{"compound": "RuAgBa2O6", "space_group": "Pmmn", "method": "r²SCAN", "silver 4d occupation number per atom": 9.5, "E_F-referenced center of mass of the occupied Ag 4d partial DOS [eV]": -3.16, "barium 5p occupation number per atom": 5.9, "E_F-referenced center of mass of the occupied Ba 5p partial DOS [eV]": -11.37, "ruthenium 4d occupation number per atom": 5.4, "E_F-referenced center of mass of the occupied Ru 4d partial DOS [eV]": -5.03}
{"compound": "RhAg3F8", "space_group": "C222", "method": "r²SCAN", "silver 4d occupation number per atom": 9.6, "E_F-referenced center of mass of the occupied Ag 4d partial DOS [eV]": -1.99, "rhodium 4d occupation number per atom": 6.9, "E_F-referenced center of mass of the occupied Rh 4d partial DOS [eV]": -2.52, "fluorine 2p occupation number per atom": 5.6, "E_F-referenced center of mass of the occupied F 2p partial DOS [eV]": -4.22}
{"compound": "ordered SrGe0.75Si0.25", "space_group": "Pmm2", "method": "r²SCAN", "germanium 4s occupation number per atom": 1.6, "E_F-referenced center of mass of the occupied Ge 4s partial DOS [eV]": -8.54, "germanium 4p occupation number per atom": 3.6, "E_F-referenced center of mass of the occupied Ge 4p partial DOS [eV]": -2.42, "silicon 3p occupation number per atom": 3.5, "E_F-referenced center of mass of the occupied Si 3p partial DOS [eV]": -2.40}
{"compound": "Sr2Ba3Si2N6", "space_group": "C2/c", "method": "r²SCAN", "barium 5p occupation number per atom": 5.9, "DOS-weighted average of E − E_VBM over occupied Ba 5p states [eV]": -12.43, "silicon 3p occupation number per atom": 1.2, "DOS-weighted average of E − E_VBM over occupied Si 3p states [eV]": -3.54, "nitrogen 2p occupation number per atom": 4.6, "DOS-weighted average of E − E_VBM over occupied N 2p states [eV]": -1.83}
{"compound": "In5AuTe8", "space_group": "P-42m", "method": "r²SCAN+rVV10", "gold 5d occupation number per atom": 9.8, "DOS-weighted average of E − E_VBM over occupied Au 5d states [eV]": -3.40, "indium 5s occupation number per atom": 1.1, "DOS-weighted average of E − E_VBM over occupied In 5s states [eV]": -6.26, "indium 5p occupation number per atom": 1.7, "tellurium 5s occupation number per atom": 1.7}
{"compound": "CuCoSc2", "space_group": "P4/mmm", "method": "r²SCAN", "scandium 3d occupation number per atom": 2.0, "E_F-referenced center of mass of the occupied Sc 3d partial DOS [eV]": -1.86, "cobalt 3d occupation number per atom": 7.9, "E_F-referenced center of mass of the occupied Co 3d partial DOS [eV]": -1.96, "copper 3d occupation number per atom": 9.7, "E_F-referenced center of mass of the occupied Cu 3d partial DOS [eV]": -3.48}
{"compound": "B2 InTe", "method": "r²SCAN+rVV10", "indium 5s occupation number per atom": 1.6, "E_F-referenced center of mass of the occupied In 5s partial DOS [eV]": -4.10, "indium 5p occupation number per atom": 1.4, "tellurium 5s occupation number per atom": 1.8, "E_F-referenced center of mass of the occupied Te 5s partial DOS [eV]": -10.88, "tellurium 5p occupation number per atom": 4.2}
{"compound": "EuAg2", "space_group": "Imma", "method": "r²SCAN", "europium 5d occupation number per atom": 1.6, "E_F-referenced center of mass of the occupied Eu 5d partial DOS [eV]": -2.40, "europium 4f occupation number per atom": 6.9, "E_F-referenced center of mass of the occupied Eu 4f partial DOS [eV]": -0.41, "silver 4d occupation number per atom": 9.8, "E_F-referenced center of mass of the occupied Ag 4d partial DOS [eV]": -5.02}
{"compound": "ScCuTe2", "space_group": "C2/m", "method": "r²SCAN+rVV10", "tellurium 5p occupation number per atom": 4.7, "DOS-weighted average of E − E_VBM over occupied Te 5p states [eV]": -3.36}
{"compound": "Pd5LaCaGe2", "space_group": "P4/mmm", "method": "r²SCAN", "germanium 4s occupation number per atom": 1.4, "E_F-referenced center of mass of the occupied Ge 4s partial DOS [eV]": -9.33, "germanium 4p occupation number per atom": 3.1, "E_F-referenced center of mass of the occupied Ge 4p partial DOS [eV]": -3.44}
{"compound": "Al4GaBa2Si3", "space_group": "P-4m2", "method": "r²SCAN", "barium 5p occupation number per atom": 5.9, "E_F-referenced center of mass of the occupied Ba 5p partial DOS [eV]": -14.06, "gallium 4s occupation number per atom": 1.2, "E_F-referenced center of mass of the occupied Ga 4s partial DOS [eV]": -6.35, "gallium 4p occupation number per atom": 2.4, "E_F-referenced center of mass of the occupied Ga 4p partial DOS [eV]": -3.18}
{"compound": "Al3Pd", "space_group": "P21/m", "method": "r²SCAN", "palladium 4d occupation number per atom": 9.3, "E_F-referenced center of mass of the occupied Pd 4d partial DOS [eV]": -4.97, "aluminum 3p occupation number per atom": 2.1, "E_F-referenced center of mass of the occupied Al 3p partial DOS [eV]": -4.59}
{"compound": "SnCrO4", "space_group": "I-4m2", "method": "r²SCAN+U", "chromium 3d occupation number per atom": 3.9, "E_F-referenced center of mass of the occupied Cr 3d partial DOS [eV]": -3.01, "tin 5s occupation number per atom": 0.6, "E_F-referenced center of mass of the occupied Sn 5s partial DOS [eV]": -6.89, "tin 5p occupation number per atom": 0.8, "E_F-referenced center of mass of the occupied Sn 5p partial DOS [eV]": -4.61}
{"compound": "NbCuBi2O6", "space_group": "P21/c", "method": "r²SCAN", "niobium 4d occupation number per atom": 2.5, "DOS-weighted average of E − E_VBM over occupied Nb 4d states [eV]": -5.34, "oxygen 2p occupation number per atom": 5.0, "DOS-weighted average of E − E_VBM over occupied O 2p states [eV]": -4.20}
{"compound": "PdSrAs", "space_group": "P63/mmc", "method": "r²SCAN", "palladium 4d occupation number per atom": 9.4, "E_F-referenced center of mass of the occupied Pd 4d partial DOS [eV]": -2.76, "arsenic 4s occupation number per atom": 1.7, "E_F-referenced center of mass of the occupied As 4s partial DOS [eV]": -10.70, "arsenic 4p occupation number per atom": 4.2, "E_F-referenced center of mass of the occupied As 4p partial DOS [eV]": -2.42}
{"compound": "W-phase Zn2MgY", "method": "r²SCAN", "yttrium 4d occupation number per atom": 3.2, "E_F-referenced center of mass of the occupied Y 4d partial DOS [eV]": -2.09, "zinc 3d occupation number per atom": 10, "E_F-referenced center of mass of the occupied Zn 3d partial DOS [eV]": -7.53}